We ran r²SCAN on the 36 Ga atoms in amorphous In-Ga-Zn oxide (In:Ga:Zn = 1:2:1) (defect-free, quenched sample 3) (remark: not checked against measurements; a learned potential made the glass) and found that its mean Ga 1s core-level binding-energy shift in the initial-state approximation for the 24 sites bonded to 4 O, with respect to the mean of all Ga sites is -0.03 eV and its mean Ga 1s core-level binding-energy shift in the initial-state approximation for the 11 sites bonded to 5 O, with respect to the mean of all Ga sites is 0.11 eV.